[OFR2] LaHf2Al4 (space group I4/mmm): cell volume per atom = 21 Å³ per atom
[HSE06] L12-ordered PtFe3, under biaxial strain of +2.4% in the (110) plane, other dimensions fixed (remark: without LO-TO splitting): ω_max(Γ) = 257 cm⁻¹